Calculated properties

- Si(001)-(2×1):Br surface, apart from the reacting sites, reaction PH3(g) → PH2* + H* (dissociative adsorption) at the two atoms of one dimer (bare Si and bare Si), 2.36 nm² simulation cell: transition-state theory on HSE06-D3(BJ)//r²SCAN+rVV10 (remark: r2SCAN+rVV10 missed its lab check on barriers) log10 k_ads→TS (k in s⁻¹) at 400 °C 7.7, log10 k_ads→TS (k in s⁻¹) at 600 °C 8.8, log10 k_ads→TS (k in s⁻¹) at 800 °C 9.5, log10 k_ads→TS (k in s⁻¹) at 1000 °C 10.0
- α-cristobalite SiO2(101) with 4.9 single silanols per nm², reaction Mg-O-H* + Hf(NMe2)4 → Mg-O-Hf(NMe2)3* + HNMe2 (next cycle's ligand exchange; following O-H* + MgCp2 → O-Mg(C5H5)* + CpH and then O-Mg(C5H5)* + H2O → O-Mg(OH)* + CpH; the grafted Mg is bonded to two O and one OH of the surface), 1.63 nm² cell: transition-state theory on rev-vdW-DF2//r²SCAN+rVV10 (remark: r2SCAN+rVV10 missed its lab check on barriers; a barrierless path may exist; a lower path may exist; other bonds change too; the products lie above the transition state; the reference surface relaxed to a lower form) log10 k_ads→TS (k in s⁻¹) at 100 °C 6.1, log10 k_ads→TS (k in s⁻¹) at 200 °C 7.5, log10 k_ads→TS (k in s⁻¹) at 300 °C 8.4, log10 k_ads→TS (k in s⁻¹) at 400 °C 9.0
- Si₀.₅Ge₀.₅(100)(2×1) with two Cl per dimer (one on each atom), etch step (*Ge)SiCl3 → *GeCl + SiCl2(g) (SiCl2 leaving; once the site has reacted with 2 Cl2), at the Si that starts bonded to Cl at 2.07, Cl at 2.07, Cl at 2.08, Cl at 2.69 and Ge at 2.55 Å, whose 2.07 Å bond breaks, whose 2.55 Å bond breaks, 1.22 nm² cell: transition-state theory on RPBE//r²SCAN+rVV10 (remark: r2SCAN+rVV10 missed its lab check on barriers; includes the strain of a crowded layer; one random arrangement of the alloy) log (base 10) of the elementary rate constant for barrier crossing, in 1/s, at a temperature of 25 °C -1.0, log (base 10) of the elementary rate constant for barrier crossing, in 1/s, at a temperature of 250 °C 5.2, log (base 10) of the elementary rate constant for barrier crossing, in 1/s, at a temperature of 600 °C 8.4